| Compound | System | Functional | Remark | Result |
|---|---|---|---|---|
| a single Co adatom on one layer of pseudomorphic Rh on Ru(0001) | - | r2SCAN+rVV10 | not checked against measurements; the added element's arrangement is assumed | adatom migration barrier for hopping in the most favorable direction 0.121 eV |
| an In dangling bond (backed by two As and one O) with Si in place of the In near the interface of HfO2 on In-terminated InAs(001) | 0.2 Å into the InAs from interface 1, the upper cation-terminated (001) face of InAs against HfO2 | DFT-HSE06 | one site in one model | net spin magnetic moment in charge state +1 1 μB; nearest-neighbor distance of the Si atom, to O, charge state +1 1.667 angstrom; q_IAO(Si), charge state +1 0.97 e; Hirshfeld spin moment of the Si atom carrying the most spin, charge state +1 0.47 μB |
| fluorine-passivated wurtzite ZnO(10-10) with 11.9 fluorine atoms per nm² | ligand transfer F* + Hacac → acac* + HF, which hands acac to a top Zn atom (originally bonded to 4 F and 1 O), 1.34 nm^2 surface supercell | transition-state theory on r2SCAN+rVV10 | this method missed its lab check on barriers; a higher saddle may lie on the way; the products lie above the transition state; the surface is metastable, as it has a lower form | log10 k (k in s⁻¹) at 150 °C, starting from the adsorbed state 6.9; log10 k (k in s⁻¹) at 250 °C, starting from the adsorbed state 7.9; log10 k (k in s⁻¹) at 350 °C, starting from the adsorbed state 8.6 |
| wurtzite AlN co-doped with Be (16.7% of cation sites) and Hf (16.7% of cation sites) | zero stress, one Al32Be8Hf8N48 special quasirandom structure (SQS) | r2SCAN+rVV10 | - | crystallographic density 4.941 g/cm³; effective polar phonon frequency perpendicular to the c axis 573 1/cm; effective polar phonon frequency along c 454 1/cm |
| a-InGaZnO4 (cooling rate 3 K/ps) | 96 O atoms, quenched sample no. 7, free of defects | HSE06 on r2SCAN geometries | such values missed their lab check; a learned potential made the glass | overall mean magnitude of the ¹⁷O NMR quadrupolar coupling C_Q 3.81 MHz; average absolute nuclear quadrupole coupling constant (C_Q) of ¹⁷O for the 47 sites with 3-fold metal coordination 5.03 MHz; average absolute nuclear quadrupole coupling constant (C_Q) of ¹⁷O for the 47 sites with 4-fold metal coordination 2.63 MHz |
| h-BN-like Al0.75Sc0.25N with 16.7% Gd substitution on the cation sublattice, layers constrained to be planar | zero stress, one Al28Sc12Gd8N48 special quasirandom structure (SQS) | HSE06 on r2SCAN+rVV10 geometries | not checked against measurements; 4f levels left out | valence band offset relative to the wurtzite phase (anion-aligned) 1.06 eV; CBO with respect to the wurtzite phase (anion-aligned, positive if higher than in wurtzite) -0.67 eV |
| gas-phase reaction Mo2O4I4 → 2 MoO2I2 | - | RPBE//PBE0-D3(BJ) | not checked against measurements | heat of dissociation at 298 K -20.3 kJ mol⁻¹ |
| W native oxide, modeled as a-WO3 with 4.1 OH/nm² | reaction RuCp2 → Ru(C5H5)* + C5H5* (RuCp2 = bis(cyclopentadienyl)ruthenium), at a gas pressure of 10 Pa, in a 1.46 nm² simulation cell | transition-state theory on HSE06-D3(BJ)//r2SCAN+rVV10 | r2SCAN+rVV10 missed its lab check on sticking probabilities; an upper limit; from a constrained structure, not a true saddle; one patch of a glass that a learned potential made; the product can fall back, so it assumes a further step that takes 1 s; with estimated vibrations | log₁₀ of the net reaction rate per surface site (s⁻¹) at 150 °C, side reactions ignored -36.4; log₁₀ of the net reaction rate per surface site (s⁻¹) at 250 °C, side reactions ignored -31.9; log₁₀ of the net reaction rate per surface site (s⁻¹) at 350 °C, side reactions ignored -28.9; log₁₀ of the net reaction rate per surface site (s⁻¹) at 450 °C, side reactions ignored -26.7 |
| gas-phase reaction Ge(GeH3)Cl3 → GeCl3 + GeH3 | - | a collision-limit estimate on ωB97M(2)//PBE0-D3(BJ) | not checked against measurements | upper bound on log10(k∞/s⁻¹) at 200 °C -13.1; upper bound on log10(k∞/s⁻¹) at 300 °C -7.6; upper bound on log10(k∞/s⁻¹) at 400 °C -3.7 |
| (110) face of silicon with one hydrogen atom chemisorbed on each outermost atom | band of the symmetric Hf-Cl stretch of Cl bonded to Hf (one mode per cell) at the reacting site after the step Si-H* + HfCl4 → Si-HfCl3* + HCl, supercell cross-section 1.3 nm² | r2SCAN+rVV10 | not checked against measurements; this method's intensities are noisy on Si and Ge, and weak ones by twofold or more; the product may have lower forms | IR band intensity per simulation cell (electric field along the surface normal) 14 km/mol |
| amorphous Al2O3 with 7.2 F per nm² | surface O atom (bonded to 3 Al; 3.7 Å below the adsorbate-free surface's top heavy atom) beside intact adsorbed AlEt3, coverage 0.90 per nm² | HSE06 ΔSCF on r2SCAN+rVV10 geometries | its lab check passed, but had no case like this; one small patch, and a learned potential made the glass; the surface is metastable, as it has a lower form; partly dissociated, with a bond stretched by over 18%; a bond of the surface opens | O 1s binding energy (referenced to the vacuum level of the adsorbate-free surface, calibrated to one measured line) 537.45 eV; binding energy offset of the oxygen 1s photoemission peak from the substrate's own peak -0.27 eV |
| clean RuAl(110) surface | Si atom (in H4NSi3; bonded to H and N, and to 2 Ru and Al of the surface) of reacted trisilylamine (split into H4NSi3 (on Al and Ru) and 5 × H (on Ru)), coverage 1.00 × 10¹⁴ cm⁻² | r2SCAN ΔSCF on r2SCAN+rVV10 geometries | its lab check passed, but had no case like this; other products may be lower | Si 2p3/2 core-level binding energy relative to EF (calibrated against one experimental peak) 99.30 eV |